First-principles data

We ran r²SCAN ΔSCF on r²SCAN+rVV10 geometries on a C atom (in CHF; bonded to H and F, and to N of the surface) of reacted CHF3 (split into CHF (on N) and 2 × F (on Si)) on adsorbate-free β-Si3N4(0001) (adsorption density 0.67 nm⁻²) (remark: its lab check passed, but had no case like this; the surface is metastable, as it has a lower form; other products may be lower; less sure, as electrons probably drifted into a level that the hole pulls down) and found that its C 1s BE (vs. E_vac of the adsorbate-free surface, one-point calibration to experiment) is 294.05 eV.
We ran RPBE ΔSCF on r²SCAN+rVV10 geometries on a C atom (bonded to O and Ni) of intact adsorbed Ni(CO)4 on bare Cu(111) (coverage 1.14 per nm²) (remark: its lab check passed, but had no case like this) and found that its C 1s core-level binding energy (CLBE, Fermi-level reference, aligned to one measured peak) is 286.43 eV.
We ran r²SCAN ΔSCF on r²SCAN+rVV10 geometries on a C atom (bonded to 2 H, N and C; one of 4 alike) of intact adsorbed SiH2(NEt2)2 on hydroxylated m-HfO2(-111) with terminal and bridging OH coverages of 2.3 and 2.3 nm⁻² (adsorption density 0.57 nm⁻²) (remark: its lab check passed, but had no case like this) and found that its C 1s BE (vs. E_vac of the adsorbate-free surface, one-point calibration to experiment) is 290.17 eV.
We ran PBEsol ΔSCF on r²SCAN+rVV10 geometries on a C atom (bonded to 3 H and Si; one of 2 alike) of intact adsorbed SiMe2(NMe2)2 on (101) face of alpha-cristobalite (SiO2) bearing 4.9 fluorine atoms per square nanometer (adsorption density 0.61 nm⁻²) (remark: its lab check passed, but had no case like this) and found that its C 1s BE (vs. E_vac of the adsorbate-free surface, one-point calibration to experiment) is 290.57 eV.